DFT results

With PET-OMat-S+D3(BJ) (machine-learned potential), we obtain for rhombohedral WS2 (+4.5% equibiaxial strain in (0001), other strain components zero) an energy relative to the unstrained structure of 57.74 meV per atom and a mean in-plane stress σ∥ (positive = tensile) of 10.94 GPa.
Calculations on GaIn2SbTe6 (Pm) with r2SCAN meta-GGA yield a density of electronic states g(E) within roughly 0.2 eV on either side of the Fermi level of 0.208 states/eV per atom.
With RPA@r²SCAN, we obtain for PdPtNi2GeSi (P4mm) an energy relative to the composition-weighted average of Pt2Ni2GeSi and Pd2Ni2GeSi in their P4mm forms of -7.188 meV per atom.
With PET-MAD-S 1.6 (machine-learned potential), we obtain for ordered CaAuAs0.5P0.5 (No. 156) ([0001]–[11-20] shear strain: +5.4%) (remark: doubtful) an energy relative to the unstrained structure of 5.087 meV per atom and a tangential stress of 1.407 GPa.